Compound, Space group, Theory, Shear modulus [GPa], Young's modulus [GPa], Poisson ratio, Density [g/cm³], Hydrostatic bulk modulus [GPa], Universal anisotropy index
AgZrSnS₄, Imma, r2SCAN meta-GGA, 21.5, 58.2, 0.35, 4.60, 65.5, 0.72